Calculations on a freestanding sheet of Ga6SeTe5 with DFT-r2SCAN yield a lattice constant a of 4.049 Å, a lattice constant b of 23.39 Å and a height between the outermost atoms of 5.216 Å.
With PET-OMat-S (machine-learned potential), we obtain for Ag6AuIn2 [C2/m, monoclinic] a volume of 18.9 Å³/atom.
With DFT-HSE06, we obtain for the (010) facet of Al5MnRh6 [Cmmm, orthorhombic] (6.3-Å-thick slab) (remark: doubtful) a spin polarisation near the Fermi level of 18.50 %.
With DFT (LDA), we obtain for a substitutional Sn impurity at the In site (Sn_In) (site 1 of 2) in Au2BiIn2Sb [P-4m2, tetragonal] (25% Sn doping) a density of states within about 0.4 eV of the Fermi level of 0.438 states/eV per atom.
Calculations on the (100) facet of MgPb4S4Se [C2/m, monoclinic] (11.8-Å-thick slab) with DFT-r2SCAN yield a surface energy of 0.35 J/m2.
With DFT-r2SCAN, we obtain for a substitutional Hg impurity at the Al site (Hg_Al) in AlPdPt2 [P4/mbm, tetragonal] (1 in every 8 substituted) a density of states within about 0.4 eV of the Fermi level of 0.540 states/eV per atom.
With DFT-r2SCAN, we obtain for a (100) surface slab of Ge3Rh5 (roughly 14 Å in thickness, outermost Rh sites occupied by Pt) a density of states within about 0.2 eV of the Fermi level of 0.577 states/eV per atom.
With HISS, we obtain for the (001) surface of Ag5In2Sn2 [P-1] (11.2 Å film) (remark: doubtful: it includes the strain energy of another functional's geometry) a surface energy of 0.66 J/m2.
With DFT-r2SCAN, we obtain for AsSbSc12Se10 [C2/m, monoclinic] a density of states within about 0.4 eV of the Fermi level of 0.574 states/eV per atom and an energy of mixing from Sc6AsSe5 and Sc6SbSe5 in the C2/m structure of 2.433 meV/atom.
Calculations on the (110) facet of Fe3Mn2Ni2Pd3 [P4mm, tetragonal] (3.8-Å-thick slab) with DFT-PBEsol (remark: not the ground state) yield a work function of 4.68 eV.
Calculations on the (100) facet of F3HMgRb2 [Immm, orthorhombic] (4.0-Å-thick slab) with MS0 (remark: doubtful: it includes the strain energy of another functional's geometry) yield a surface energy of 0.33 J/m2.
With DFT-HSE06, we obtain for a substitutional Hf impurity at the Al site (Hf_Al) in gahnite (Al2O4Zn) (1 in every 16 substituted) (remark: doubtful: it includes the strain energy of another functional's geometry) a substitution energy of 2.81 eV.